Computed values

HfSSe [Cm]
functional: r2SCAN+D3(BJ)
E_f: -1.73 eV atom⁻¹